RPBE predicts that a pair made of a lattice vacancy and copper on a lattice site (VTi–CuTi) in α-titanium in No. 194 (minimum-energy geometry along the jump path) has a local moment of the impurity atom of 0.0 μB and a change in total magnetic moment due to the defect of 0.0 μB.

r²SCAN gives vanadium on a lattice site in Cu (copper) a local moment of the impurity atom of 2.0 μB and a change in total magnetic moment due to the defect of 2.8 μB.